| compound | case | method | remark | quadrupole coupling C_Q of ¹⁷O [MHz] | field-gradient asymmetry η |
|---|---|---|---|---|---|
| amorphous InGaZnO4 | O atom (neighbours Ga at 1.85 Å (which has 4 O), In at 2.05 Å (5 O), Zn at 2.09 Å (5 O); 2.68 Å from the defect) at an O vacancy (charge +2; the missing O was bonded to 1 In, 1 Ga and 1 Zn; nearest metals Ga at 2.3 Å, In at 2.5 Å, Zn at 2.7 Å, Ga at 2.7 Å and Ga at 3.2 Å) | r²SCAN | such values missed their lab check; a learned potential made the glass | 5.95 | 0.41 |